Compound & Space group & System & Functional & Remark & Result \\
\hline
GaP & F-43m & As on Ga's site at the antiphase boundary on (110), after sliding sideways from the ideal structure, charge 0 & HSE06 on r2SCAN geometries (VASP) & not checked against measurements; the reference site may not be converged & segregation energy (on the site nearest the fault plane, negative if bound) -0.592 eV \\
PtSi(011) surface reaction cyclo[CH$_2$CHCHCHCHCHCHCH]* → cyclo[CCH$_2$CHCHCHCHCHCH]* + H* (silicon termination, unit cell with b < a < c) & - & - & r2SCAN+rVV10//rev-vdW-DF2 & the same calculation in rev-vdW-DF2 missed its lab check & activation barrier from the adsorbed reactant 1.17 eV \\